Computed values

PET-OMat-S (machine-learned potential) run on Zr₅Mo (#12) finished: ΔEf = 0.01 eV atom⁻¹
MACE-MPA-0 (machine-learned potential) run on Pb₃Si₅ (#8) finished: ΔEf = 0.33 eV atom⁻¹